[RPBE//r²SCAN+rVV10] β-Si3N4(10-10) with a mixed termination of 4.5 NH2 nm⁻² and 4.5 NH nm⁻², etch step (*N)2SiF2 + HCl(g) → (*N)SiClF2 + *NH (HCl breaking the Si-N back bond; once the site has reacted with 1 HF), 1.32 nm² cell (remark: not checked against measurements; a proton is already shared or passed in the adsorbed state): ΔE_ads prior to reaction (< 0 when bound) = -0.69 eV
[HSE06-D3(BJ)//r²SCAN+rVV10] GaN(0001) with 3 F per 4 outermost Ga atoms, ligand transfer F* + Hacac → acac* + HF, which hands acac to a top Ga atom (originally bonded to 3 N and 3 F), 1.40 nm² cell (remark: not checked against measurements; the polar slab has an unscreened field): ΔE_ads before reaction (negative if bound) = -3.08 eV
[RPBE//r²SCAN+rVV10] bare monoclinic WO3(001), reaction H2S → SH* + H* (dissociative adsorption), 1.08 nm² cell (remark: not checked against measurements): adsorption energy of the reactant before it reacts (negative values mean binding) = -0.10 eV, energy change on going from the separated reactants to the product = 1.04 eV
[rev-vdW-DF2//r²SCAN+rVV10] hydroxylated bixbyite In2O3(111), with 3.4 bridging OH per nm², reaction O-H* + InMe2(dmp) → O-InMe(dmp)* + CH4 (first ligand exchange; dmp = 3-dimethylaminopropyl), 1.78 nm² cell (remark: not checked against measurements; a bond of the adsorbed molecule has already changed): adsorption energy of the reactant before it reacts (negative values mean binding) = -1.20 eV
[RPBE//r²SCAN+rVV10] bare Si(100), with buckled dimers (p(2×2)), reaction Si(OEt)4 → Si(OEt)3* + OEt* (dissociative adsorption), 1.18 nm² cell (remark: not checked against measurements): ΔE_ads of the pre-reaction complex (negative when bound) = 0.22 eV, relative energy of the product (non-interacting reactants taken as zero) = -0.65 eV, reaction energy referenced to the separated reactants, for the most favourable site found = -0.74 eV
[ωB97M-V//r²SCAN+rVV10] clean cation-polar (A) GaAs(111)-2×2 surface, reaction Ga(C2H5)3(g) → Ga(C2H5)2* + C2H5* (dissociative adsorption; Ga(C2H5)2 goes to the As atom and C2H5 to the Ga atom) at two bonded surface atoms (bare Ga and bare As), 1.66 nm² cell (remark: not checked against measurements): adsorption energy of the reactant before it reacts (negative values mean binding) = -1.00 eV, energy change on going from the separated reactants to the product = -1.55 eV
[RPBE//r²SCAN+rVV10] bare Ta(110), reaction BCl3 → BCl2* + Cl* (dissociative adsorption), 1.23 nm² cell (remark: not checked against measurements): adsorption energy of the reactant before it reacts (negative values mean binding) = -1.15 eV, energy change on going from the separated reactants to the product = -2.28 eV, energy of the product at the best site found, relative to the separated reactants = -2.38 eV
[rev-vdW-DF2//r²SCAN+rVV10] Ge(111) surface with each topmost Ge atom bonded to one H atom, etch step (*Ge)SiF3 + HF(g) → *GeH + SiF4(g) (HF breaking the last Si-Ge back bond), 1.25 nm² cell (remark: not checked against measurements): ΔE_ads prior to reaction (< 0 when bound) = -0.20 eV, overall reaction energy (isolated reactants to isolated products) = -0.93 eV, energy of the adsorbed products relative to the separated reactants = -1.08 eV, desorption energy of the gas-phase product = 0.16 eV
[rev-vdW-DF2//r²SCAN+rVV10] hydroxylated α-Al2O3(0001), with 15.3 bridging OH per nm², reaction O-H* + TiI4 → O-TiI3* + HI (first ligand exchange), 1.37 nm² cell (remark: not checked against measurements): ΔE_ads of the pre-reaction complex (negative when bound) = -1.55 eV, overall reaction energy ΔE (isolated reactants → isolated products) = -0.74 eV, E(separated products) − E(separated reactants) at the best site found = -1.34 eV, ΔE (separated reactants → adsorbed products, before desorption) = -1.22 eV, gaseous product desorption energy = 0.48 eV
[HSE06-D3(BJ)//r²SCAN+rVV10] diamond(111) with every top-layer C capped by a single H, etch step (*C)3CH + O(g) → (*C)3C• + OH(g) (O• taking H), 0.88 nm² cell (remark: not checked against measurements; the gas has taken charge in one state, which semilocal DFT tends to put too low): ΔE_ads before reaction (negative if bound) = -0.13 eV
[HSE06-D3(BJ)//r²SCAN+rVV10] SiO2(101) (α-cristobalite, 4.9 single silanols/nm²), reaction O-H* + SiF4 → O-SiF3* + HF (first ligand exchange), 1.63 nm² cell (remark: not checked against measurements): ΔE_ads of the pre-reaction complex (negative when bound) = -0.31 eV, overall reaction energy ΔE (isolated reactants → isolated products) = -0.01 eV, E(separated products) − E(separated reactants) at the best site found = -0.05 eV, ΔE (separated reactants → adsorbed products, before desorption) = -0.33 eV, gaseous product desorption energy = 0.32 eV
[HSE06-D3(BJ)//r²SCAN+rVV10] clean AlAs(110) surface, reaction Sb(CH3)3(g) → Sb(CH3)2* + CH3* (dissociative adsorption; Sb(CH3)2 goes to the As atom and CH3 to the Al atom) at two bonded surface atoms (bare Al and bare As), 1.36 nm² cell (remark: not checked against measurements): ΔE_ads of the pre-reaction complex (negative when bound) = -1.54 eV, relative energy of the product (non-interacting reactants taken as zero) = -2.00 eV